Computed values

Q: What does PBEsol give for tetragonal VAl2W3 in P4/mmm?
A: The frequency of the lowest Γ-point optical mode (negative values denote imaginary frequencies) is 102.2 cm⁻¹.

Task: estimate the PET-OMat-S (machine-learned potential) result for tetragonal AuSn2In in I-4m2 (at the lattice parameters of AuAg2In).
Answer: frequency of the lowest Γ-point optical mode (negative values denote imaginary frequencies) 86.82 cm⁻¹

Q: What does r2SCAN give for spinel nickel germanate ((001) in-plane biaxial strain of -1%)?
A: The frequency of the lowest Γ-point optical mode (negative values denote imaginary frequencies) is 166.4 cm⁻¹.

Q: What does PET-OMAD-S (machine-learned potential) give for Cu3Au-type Pt3In (uniaxially strained by +0.75% along [111])?
A: The frequency of the lowest Γ-point optical mode (negative values denote imaginary frequencies) is 105.0 cm⁻¹.

Task: estimate the r2SCAN+D3(BJ) result for SbS2 in C2/m.
Answer: frequency of the lowest Γ-point optical mode (negative values denote imaginary frequencies) 21.80 cm⁻¹

Task: estimate the MACE-MPA-0 (machine-learned potential) result for tetragonal CuAg2In in I4/mmm.
Answer: frequency of the lowest Γ-point optical mode (negative values denote imaginary frequencies) 77.00 cm⁻¹

Q: What does PBEsol give for orthorhombic BaPtAu4 in Cmmm (1 GPa)?
A: The frequency of the lowest Γ-point optical mode (negative values denote imaginary frequencies) is 49.59 cm⁻¹.

Task: estimate the PET-MAD-S 1.6+D3(BJ) (machine-learned potential) result for Rb2TiCl2Br4 in C2/m.
Answer: frequency of the lowest Γ-point optical mode (negative values denote imaginary frequencies) 24.51 cm⁻¹